At the PBE level, HfTa (space group #123) shows an a of 2.949 Å, a c-axis length of 4.686 Å, a density of 14.65 g/cm³ and an average nearest-neighbor distance ⟨dNN⟩ of 2.949 Å.

According to r2SCAN, BaAl2SnO6 (space group #123) (remark: doubtful: it includes the strain energy of another functional's geometry) has a ΔEf of -2.47 eV/atom.

According to CHGNet 0.3.0 (machine-learned potential), ZrWO4 (space group #13) has an incompressibility of 135 GPa.

According to PBE, IrSi (iridium monosilicide) (space group #221) has an average DOS within approximately ±0.2 eV of the Fermi level of 1.159 states/eV per atom and an average Fermi velocity of 3.272 10⁵ m/s.